reaction Ni(iPr-dad)2* → Ni(iPr-dad)* + iPr-dad* on Ni/Si-terminated NiSi(111) precovered with 3.9 CH3 per nm², 1.54 nm² cell, iPr-dad: 1,4-diisopropyl-1,4-diazabutadiene by rev-vdW-DF2 (remark: this method missed its lab check on clean surfaces' barriers; the clean surface's value is doubtful; DFT didn't follow the whole path; it binds differently on the clean surface) → energy of the transition state less that on the clean surface, both relative to the gas 2.43 eV